Calculated properties

compound & system & method & remark & energy of segregation from the centre of the film (negative if exothermic) [eV per Al] \\
\hline
slab model of the monoclinic HfO₂ (001) surface (P21/c, free-standing, 6 cation layers) & 2×1 cell, bare, doped with 2 Al for Hf and 1 O vacancy per 53 Å² cell, dopants in the outermost cation layer & PBEsol on r²SCAN+rVV10 geometries & the same calculation in r2SCAN+rVV10 missed its lab check & -1.161 \\
a free-standing (101) film of 6 cation layers cut from tetragonal (P42/nmc) ZrO2 & indexed on a 3.6 × 3.6 × 5.2 Å cell, bare, doped with 1 Al for Zr and 1 interstitial H per 45 Å² cell, dopants in the outermost cation layer & r²SCAN+rVV10 & this method missed its lab check; the doped film is only metastable with the dopants in the middle & -1.584 \\